DFT results

Compound & Symmetry & Theory & E_f [eV per atom] \\
\hline
CdO2Sr & Pnma & r²SCAN & -2.13 \\